Fe7Ge3 in C2/m | r²SCAN+SOC | magneto-crystalline anisotropy energy density K_MCA 0.37 MJ/m³ | magnetic anisotropy field H_K 0.54 T